CuAu-type LiBi (1 1 0), film 4.7 angstroms in thickness by DFT-PBEsol (remark: doubtful) → electronic DOS in a window of about ±0.2 eV centered on the Fermi energy 0.425 states/eV per atom